Formula	Case	Functional	Remark	Result
Ge in place of one Al atom in the top plane of the Al/Rh-terminated RhAl(110) surface	-	r2SCAN+rVV10 on rescaled rev-vdW-DF2 geometries	the same calculation in rev-vdW-DF2 missed its lab check on pure metals	Ge_Al defect formation energy with chemical potentials from solid Ge and solid Al 0.40 eV; E_segr from a like site at 4.3 Å depth to this site (negative if exothermic) -1.24 eV
Br in place of one Si atom 5.3 Å below the Si-terminated ZrSi2(021) surface	axes c < a < b	r2SCAN+rVV10 on rescaled rev-vdW-DF2 geometries	the same calculation in rev-vdW-DF2 missed its lab check on pure metals	ΔE for host + HBr(g) → host with Br replacing one Si + ½ H2(g) + Si(s) 1.80 eV
W in place of one Ti atom 4.7 Å below the Si-terminated C54-TiSi2(111) surface	axes a < b < c	r2SCAN+rVV10 on rescaled rev-vdW-DF2 geometries	the same calculation in rev-vdW-DF2 missed its lab check on pure metals; the clean surface is partly reconstructed	W_Ti defect formation energy with chemical potentials from solid W and solid Ti 0.82 eV
Al/Ni-terminated NiAl(110) with one Al atom 2.1 Å below the surface replaced by O	O shifts off the site during geometry optimization	r2SCAN+rVV10 on rescaled rev-vdW-DF2 geometries	the same calculation in rev-vdW-DF2 missed its lab check on pure metals; metastable, as the impurity lies over 1 eV lower away from the site	formation energy of substitutional O on the Al site relative to H2O(g) − H2(g) and Al(s) 3.68 eV; E_segr from a like site at 4.2 Å depth to this site (negative if exothermic) -0.08 eV
one Cl atom replacing one Al atom 5.8 Å under the Al-terminated (100) face of RuAl	-	RPBE on rescaled rev-vdW-DF2 geometries	the same calculation in rev-vdW-DF2 missed its lab check on pure metals	ΔE for host + HCl(g) → host with Cl replacing one Al + ½ H2(g) + Al(s) 5.43 eV
Pd in place of one Ni atom 4.0 Å below the Ni/Si-terminated NiSi(111) surface	axes b < a < c	BEEF-vdW on rescaled rev-vdW-DF2 geometries	the same calculation in rev-vdW-DF2 missed its lab check on pure metals	incorporation energy of Pd in place of Ni with respect to crystalline Pd and ferromagnetic crystalline Ni 0.33 eV
substitutional Cu atom in the top layer of Mo(100)	-	r2SCAN+rVV10 on rescaled rev-vdW-DF2 geometries	the same calculation in rev-vdW-DF2 missed its lab check on pure metals; run without spin, though it may be magnetic	Cu_Mo defect formation energy with chemical potentials from solid Cu and solid Mo -0.47 eV; E_segr from a like site at 4.6 Å depth to this site (negative if exothermic) -1.87 eV
Ru-doped stepped Ir(211) (one dopant atom on the Ir site 4.6 Å below the surface)	-	RPBE on rescaled rev-vdW-DF2 geometries	the same calculation in rev-vdW-DF2 missed its lab check on pure metals	Ru_Ir defect formation energy with chemical potentials from solid Ru and solid Ir -0.17 eV
substitutional Mo at a site 3.0 Å below the Ru(10-10) surface	-	BEEF-vdW on rescaled rev-vdW-DF2 geometries	the same calculation in rev-vdW-DF2 missed its lab check on pure metals	Mo_Ru defect formation energy with chemical potentials from solid Mo and solid Ru -0.45 eV; E_segr from a like site at 4.6 Å depth to this site (negative if exothermic) -0.19 eV
one In atom replacing one Si atom 4.5 Å under the Si-terminated (111) face of CoSi2	-	rev-vdW-DF2	this method missed its lab check on pure metals; the thin clean slab is slightly more stable with its upper planes slid	substitutional impurity formation energy (μ_In set by gaseous InH3 minus 3/2 H2, μ_Si by bulk solid Si) -0.15 eV; E_segr from a like site at 6.1 Å depth to this site (negative if exothermic) -0.01 eV
F-doped stepped Rh(211) (one dopant atom on the Rh site 4.5 Å below the surface)	-	BEEF-vdW on rescaled rev-vdW-DF2 geometries	the same calculation in rev-vdW-DF2 missed its lab check on pure metals	ΔE for host + HF(g) → host with F replacing one Rh + ½ H2(g) + Rh(s) 3.50 eV
single Ag-for-Rh substitution 0.5 Å deep in Si-terminated RhSi(011) (MnP prototype)	b < a < c setting	r2SCAN+rVV10 on rescaled rev-vdW-DF2 geometries	the same calculation in rev-vdW-DF2 missed its lab check on pure metals	Ag_Rh defect formation energy with chemical potentials from solid Ag and solid Rh 1.78 eV; E_segr from a like site at 3.3 Å depth to this site (negative if exothermic) -0.45 eV
P in place of one Si atom in the top plane of the Mo/Si-terminated tetragonal MoSi2(110) surface	-	RPBE on rescaled rev-vdW-DF2 geometries	the same calculation in rev-vdW-DF2 missed its lab check on pure metals	substitutional impurity formation energy (μ_P set by gaseous PH3 minus 3/2 H2, μ_Si by bulk solid Si) 0.02 eV; E_segr from a like site at 4.5 Å depth to this site (negative if exothermic) -0.31 eV
Mg in place of one Si atom 1.5 Å below the Si-terminated IrSi(011) surface	axes b < a < c	r2SCAN+rVV10 on rescaled rev-vdW-DF2 geometries	the same calculation in rev-vdW-DF2 missed its lab check on pure metals	Mg_Si defect formation energy with chemical potentials from solid Mg and solid Si 1.83 eV
P_Ta in a-Ta4N5	averaged over sites	r2SCAN	not checked against measurements; a learned potential made the glass	ΔE_sub, reference: bulk P, bulk Ta 1.91 eV
substitutional C at a site 4.6 Å below the Nb(110) surface	C shifts off the site during geometry optimization	rev-vdW-DF2	this method missed its lab check on pure metals	formation energy of substitutional C at the Nb site with respect to CH4(g) − 2 H2(g) and Nb(s) 2.94 eV